First-principles data

* Sr2ZrPbO6 (Fm-3m): GGA-PBE (remark: doubtful) direction-averaged hole mass m_h (harmonic mean) 1.200 m_0